Simulation summary

CaMgMnN2 (P21/m) | r2SCAN | energy of formation -0.8 eV per atom